First-principles data

formula & symmetry & case & functional & remark & result & measured \\
\hline
barium dititanate & No. 62 & +1.6% axial strain in the [010] direction & B1WC & - & theoretical E$_{g}$ (direct) 4.437 eV & - \\
PbSe$_{4}$Zn$_{2}$ & No. 82 & - & DFT-HSE06 & - & theoretical E$_{g}$ (direct) 0.857 eV & - \\
SiSn & No. 164 & under uniaxial strain of +2% in the [11$\bar{2}$0] direction, other dimensions fixed & DFT-HSE06 & doubtful & theoretical E$_{g}$ (direct) 0.682 eV & - \\
C9H8BrNTe & P-1 & - & HSE06+D3(BJ) & - & theoretical E$_{g}$ (direct) 1.760 eV; hole effective mass (harmonic mean over directions) 2.396 m_0 & - \\
zinc-blende cadmium selenide & - & biaxially strained by +2.4% in the (110) plane & WC & - & theoretical E$_{g}$ (direct) 0.234 eV & unstrained CdSe (sphalerite, F-43m): band gap = 1.7 eV (300 K, direct) \\
Al$_{2}$GeMgO$_{6}$ & No. 146 & keeping the MgAl$_{2}$SnO$_{6}$ lattice & r2SCANh & - & theoretical E$_{g}$ (direct) 5.552 eV & - \\
α-LiNbO$_{6}$W & - & - & DFT-HSE06 & - & theoretical E$_{g}$ (direct) 3.999 eV; median energy of optical excitations 8.221 eV & - \\
Hf$_{2}$Se$_{10}$Sn$_{3}$ & No. 164 & - & r2SCAN+D3(BJ) & - & theoretical E$_{g}$ (direct) 1.268 eV & - \\
zinc tungstate & No. 88 & - & revPBE0 & - & theoretical E$_{g}$ (direct) 4.594 eV & - \\
CH$_{3}$Cl & No. 36 & - & DFT (LDA) & - & theoretical E$_{g}$ (direct) 5.504 eV & - \\
C$_{23}$H$_{25}$NO$_{4}$ & No. 2 & - & HISS & - & theoretical E$_{g}$ (direct) 2.844 eV & - \\
Pb5GeO8 & P-1 & on the lattice of SnPb5O8 & DFT-HSE06 & - & theoretical E$_{g}$ (direct) 3.383 eV; median energy of optical excitations 6.468 eV & - \\
BGaIn$_{2}$NP$_{3}$ & No. 1 & biaxially strained by -1% in the (010) plane & DFT-HSE06 & - & theoretical E$_{g}$ (direct) 0.761 eV; strain energy 2.429 meV/atom; ⟨σ$_{∥}$⟩ (tension positive) -2.134 GPa & - \\
AgH$_{4}$Tl$_{3}$ & No. 44 & keeping the Cs$_{3}$AgH$_{4}$ lattice & N12-SX & - & theoretical E$_{g}$ (direct) 2.059 eV; hole effective mass (harmonic mean over directions) 0.542 m_0 & - \\
strontium peroxide & No. 139 & under 6 GPa & DFT-HSE06 & - & theoretical E$_{g}$ (direct) 4.558 eV; hole effective mass (harmonic mean over directions) 2.222 m_0 & - \\
As$_{2}$KPb$_{2}$Rb & No. 156 & - & rev-vdW-DF2 & - & theoretical E$_{g}$ (direct) 0.651 eV & - \\
monoclinic Cd2 K2 S1 Se1 Te1 & Cm & - & DFT-PBEsol & - & theoretical E$_{g}$ (direct) 1.285 eV & - \\
BaNaP & No. 216 & - & WC & - & theoretical E$_{g}$ (direct) 1.624 eV & - \\
As$_{7}$GaIn$_{6}$ & No. 146 & keeping the In$_{6}$GaP$_{7}$ lattice & mBJ & - & theoretical E$_{g}$ (direct) 1.234 eV & - \\
SiGeS4 & I-4 & -1% biaxial strain in the (100) plane & DFT-PBEsol & - & theoretical E$_{g}$ (direct) 2.496 eV & - \\
RbMg4Sb3 & P4/mmm & +0.5% uniaxial strain along [001] & mTASK & - & theoretical E$_{g}$ (direct) 2.252 eV & - \\
C22H19NOSe & P1 & at 1 GPa & HISS & - & theoretical E$_{g}$ (direct) 3.477 eV & - \\
C$_{10}$H$_{24}$P$_{2}$O$_{4}$ & No. 12 & - & HSE06+D3(BJ) & - & theoretical E$_{g}$ (direct) 5.114 eV; hole effective mass (harmonic mean over directions) 2.601 m_0 & - \\
BiI$_{6}$KMg & No. 149 & biaxially strained by +1.5% in the (0001) plane & DFT-PBEsol & - & theoretical E$_{g}$ (direct) 2.780 eV & - \\
Pb2Hg3SSe4 & R3m & - & DFT-r2SCAN & doubtful: the cells may differ in a second way, such as a distortion that only some of them made, so their differences needn't come from the stated change & theoretical E$_{g}$ (direct) 0.804 eV & - \\
C$_{28}$H$_{18}$N$_{6}$ & No. 2 & - & MVS & - & theoretical E$_{g}$ (direct) 0.269 eV & - \\
HfTiGe2O8 & C2/m & on the lattice of HfSnGe2O8 & WC & - & theoretical E$_{g}$ (direct) 1.216 eV & - \\
Cd$_{2}$Se$_{3}$TeZn$_{2}$ & No. 5 & biaxially strained by +0.5% in the (001) plane & GW (G0W0 from r2SCAN) & - & theoretical E$_{g}$ (direct) 1.683 eV & - \\
NaO$_{4}$S & No. 2 & - & DFT-HSE06 & - & theoretical E$_{g}$ (direct) 6.707 eV; median energy of optical excitations 14.49 eV & - \\
AuHg2GaS4 & I-42m & - & N12-SX & - & theoretical E$_{g}$ (direct) 0.457 eV & - \\
Be$_{2}$Cd$_{3}$Se$_{4}$Te & No. 160 & +1% axial strain in the [0001] direction & mBEEF & - & theoretical E$_{g}$ (direct) 0.544 eV & - \\
AsGa$_{6}$P$_{5}$ & No. 21 & - & r2SCANh & - & theoretical E$_{g}$ (direct) 2.269 eV & - \\